Simulation summary

| Crystal | Symmetry | System | Functional | Remark | Result |
|---|---|---|---|---|---|
| Ca4PdIn | C2/c | (001) surface, 5.6 Å film | PBEsol | - | surface energy σ 0.63 J/m2 |
| La2PdPt | R-3m | - | HSE06 | doubtful: it includes the strain energy of another functional's geometry | formation enthalpy -1.06 eV atom⁻¹ |
| CoRh2Ru | R-3m | (11-20)-oriented surface, 5.3 Å thick film | PBEsol | - | density of states N(E) averaged over approximately EF ± 0.2 eV 1.535 states/eV per atom; spin polarisation near the Fermi level -19.13 %; maximum atom-resolved spin moment 1.891 Bohr magnetons |
| RbO2F2 | C2/m | (100) surface, 6.7 Å film | LDA | - | electron work function 6.15 eV |